First-principles data

Task: estimate the r2SCAN+rVV10 result for amorphous 56.2In₂O₃–43.8HfO₂ (mol%) (remark: a learned potential made the glass).
Answer: Cahill minimum lattice thermal conductivity at 300 K 0.88 W/mK, Cahill–Pohl κ_min in the high-temperature limit 0.97 W/mK, longitudinal sound speed c_L 4.80 km/s and transverse sound velocity 2.42 km/s

Task: estimate the r2SCAN+rVV10 result for a-Sb₅₉S₂₉Te₁₂ (remark: a learned potential made the glass).
Answer: density ρ 5.23 g/cm³